DFT results

UOs2SiC (Cmcm) | r2SCAN | E_f -0.42 eV per atom
KBaMg3As3 (P4/nmm, tetragonal) | r2SCAN+rVV10 | E_f -1.01 eV per atom
Be2Si2AsP3 (C2, monoclinic), Li-for-Be substitution (Li_Be) | a hydrogen-like model (on r2SCAN's band mass) (remark: a hydrogen-like estimate) | depth of the defect's deepest level from the nearer band edge 0.06 eV | dopant acceptor ionisation energy from the valence-band edge 0.06 eV
YZr2VO8 (I-42m) | r2SCAN | shear modulus 33 GPa | Young modulus 93 GPa
HgSnAs2 (I-42d, tetragonal) | r2SCAN+rVV10 | shear modulus 25 GPa | Young modulus 66 GPa
Lu7ZrNiCuGe6(010) surface (P-1, triclinic) | RPBE | RPBE molecular adsorption energy of N2 -1.40 eV
perovskite SrVO3(211) surface | r2SCAN | surface energy σ 0.94 J m⁻²
Nb7Pd4Pt12Au4 (Cm), (001) surface, slab: large | the study of adsorption in BEEF-vdW (on RPBE's structures) | σ_BEEF-vdW(ΔE_ads(H)) 0.09 eV | BEEF-vdW uncertainty in the adsorption energy of OH 0.16 eV | BEEF-vdW ensemble uncertainty in the adsorption energy difference between H and OH 0.17 eV